At the HSE06 ΔSCF on r2SCAN geometries level, N on O's site next to interstitial Li in α-quartz SiO2 (space group P3221) (charge 0, atom: Li with 1 N at 1.93 Å, 3 O at 2.00 to 2.02 Å and 2 Si at 2.52 to 2.60 Å, part of the defect) (remark: such values missed their lab check, which had only other elements) shows a core-level Li 1s binding-energy shift (relative to interstitial Li at charge +1) of -2.02 eV.
At the PBEsol ΔSCF on r2SCAN geometries level, the vacancy–Li complex (VO–LiZn) in wurtzite zinc oxide (space group #186) (charge -1, atom: Li with 3 O at 1.90 to 1.91 Å, part of the defect) (remark: such values missed their lab check, which had only other elements) shows a core-level Li 1s binding-energy shift (relative to Li on Zn's site at charge -1) of 0.47 eV.
According to HSE06 ΔSCF on r2SCAN geometries, the Li–B complex (Li_i–B_Si) in silicon-I (charge 0, atom: Li with 1 B at 2.20 Å and 9 Si at 2.44 to 2.80 Å, part of the defect) (remark: such values missed their lab check, which had only other elements; one k-point can split like atoms by about 0.3 eV) has a core-level Li 1s binding-energy shift (relative to interstitial Li at charge +1) of -0.66 eV.